Simulation summary

We ran PBEsol on the (110) surface of chalcopyrite AgGaSe2 (I-42d) (8.4 Å film) and found that its surface energy σ is 0.3 J m⁻².

We ran PBEsol on the (11-20) surface of TaWN2 (P3m1) (4.5 Å film) and found that its surface energy σ is 1.6 J m⁻².

We ran PBE on a (001) slab of Mg2Zn (C2/c, #15) (d_slab = 10.0 Å) and found that its surface energy σ is 0.6 J m⁻².

When a (101) slab of thallium monoselenide (I4/mcm, #140) (d_slab = 5.2 Å) is calculated with LDA, the surface energy σ is 0.4 J m⁻².

When a (11-20) slab of CoZnOS (P3m1, #156) (d_slab = 5.2 Å) is calculated with PBEsol, the surface energy σ is 0.2 J m⁻².

We ran r2SCAN on a (11-20) slab of Ga2NP (P3m1, #156) (d_slab = 7.0 Å) and found that its surface energy σ is 0.4 J m⁻².

We ran PBE on a (010) slab of AlIn5As6 (Cm, #8) (d_slab = 12.8 Å) (remark: doubtful: it includes the strain energy of another functional's geometry) and found that its surface energy σ is 0.5 J m⁻².

We ran r2SCAN on a (010) slab of Lu2YN3 (Immm, #71) (d_slab = 9.6 Å) and found that its surface energy σ is 1.2 J m⁻².